At the HSE level, trigonal Br6Li2Pu (space group P-31m, trigonal) shows a theoretical band gap of 2.17 eV.
At the r²SCAN level, monoclinic F8KNa2Rh (space group P2/m, monoclinic) shows a magnetic moment of 0.05 μB/atom.
At the r²SCAN level, rhombohedral BiLaO3 (space group R-3, rhombohedral) shows a bulk modulus of 54 GPa.
At the HSE level, Rb2Pa2NpSe6 (space group C2/m) shows a theoretical least direct gap of 0.37 eV.
According to r²SCAN, tetragonal AlPdSc2 (space group P4/mmm, tetragonal) has a unscreened plasma energy of free electrons of 4.08 eV, a least unscreened plasma energy over polarisations of 3.63 eV, a lowest plasmon of 13.42 eV, a plasmonic quality −ε1/ε2 at 633 nm of 0.17, a sunlight absorbed by an opaque piece of 43 % and a daylight through a 10 nm film of 29 %.
At the r²SCAN level, Ti3TlN (space group Pm-3m) shows a colour CIELAB (L*) of 77, a colour CIELAB (a*) of -4, a colour CIELAB (b*) of -2 and a colour CIELAB (C*) of 5.
At the r²SCAN level, Mg3Cu4Ga2 (space group C2/m) shows a nearest neighbours (Cu–Cu) of 2.41 Å, a nearest neighbours (Cu–Ga) of 2.42 Å and a nearest neighbours (Mg–Cu) of 2.67 Å.
At the r²SCAN level, orthorhombic B6Nb2TiV2 (space group Cmmm, orthorhombic) (remark: metallic, and in good metals electrons carry most of the heat) shows a bulk over shear modulus of 1.20, a longitudinal sound speed of 9.64 km/s, a transverse sound speed of 6.06 km/s, a mean sound speed of 6.67 km/s, a Debye temperature of 928 K and a minimum lattice thermal conductivity of 2.6 W/(m K).
According to r²SCAN+rVV10, skutterudite Sn3Ir2Te3 (space group R-3) has a volume of 25.7 Å³/atom.
According to r²SCAN, orthorhombic F11SrTa2 (space group Ibam, orthorhombic) has a sizes of spin moments (with spin-orbit coupling, Ta) of 0.19 μB and a net spin moment (with spin-orbit coupling) of 0.96 μB per formula unit.
At the r²SCAN level, hexagonal AuLaPdSn (space group P63mc, hexagonal) shows an absorption of a small sphere in water (400 to 700 nm) of 19 μm²/μm³ and an absorption of a small sphere in water (700 to 1350 nm) of 9.3 μm²/μm³.
At the r²SCAN+U level, monoclinic AgCl6K2Pu (space group P21/c, monoclinic) shows a magnetisation of 0.20 T.
At the HSE level, Ag5Zn2F12 (space group C2/m) shows a theoretical least direct gap of 1.50 eV.
At the r²SCAN level, tetragonal Al4Ir5Mg (space group P4/mmm, tetragonal) shows an electrons per atom (filled shells, Ir 5d) of 8.3, a band centre from the Fermi level (filled shells, Ir 5d) of -3.43 eV, an electrons per atom (filled shells, Al 3p) of 2.2 and a band centre from the Fermi level (filled shells, Al 3p) of -5.12 eV.
At the r²SCAN level, Zr3C2As (space group P63/mmc) shows a resistivity times mean free path along worst axis of 53.2 ×10⁻¹⁶ Ω m².
At the r²SCAN level, monoclinic In13Pd6Yb2 (space group C2/m, monoclinic) shows a resistivity times mean free path along worst axis of 46.5 ×10⁻¹⁶ Ω m².
According to r²SCAN shifted to the HSE06 gap, Na2CaF4 (space group I41/amd) has a refractive index at 589 nm (across c) of 1.40 and a refractive index at 589 nm (along c) of 1.39.
At the r²SCAN+rVV10 shifted to the HSE06 gap level, C5H6N2O5 (space group P-1) shows a refractive index at 589 nm (at 27° from b) of 1.47, a refractive index at 589 nm (at 31° from a) of 1.81 and a refractive index at 589 nm (at 39° from c) of 2.08.
At the r²SCAN+rVV10 level, tetragonal AsBaBiRh (space group P4/nmm, tetragonal) shows a volume of 27.4 Å³/atom.
At the HSE level, TlF5 (space group Cm) shows a theoretical band gap of 4.62 eV.
According to r²SCAN, orthorhombic Cs3H7Os (space group Fmm2, orthorhombic) has a mean Bader basin volume (Cs) of 36.5 Å³, a mean Bader basin volume (Os) of 19.5 Å³ and a mean Bader basin volume (H) of 9.5 Å³.
According to r²SCAN+U, NaMoP2O7 (space group P21/c) has a theoretical band gap of 4.43 eV.
At the r²SCAN level, Y3ScSi2 (space group Immm) shows a mean interband ε2 from 800 to 2500 nm of 17.
At the r²SCAN shifted to the HSE06 gap level, trigonal CaF6Zn2 (space group P-31m, trigonal) shows a refractive index at 589 nm (across c) of 1.47 and a refractive index at 589 nm (along c) of 1.46.